First-principles data

* BaMg2S3 (Immm, No. 71): DFT-r2SCAN heat of formation -1.90 eV atom⁻¹
* Gd3(BO3)S3 (P-1, No. 2): DFT-r2SCAN heat of formation -2.83 eV atom⁻¹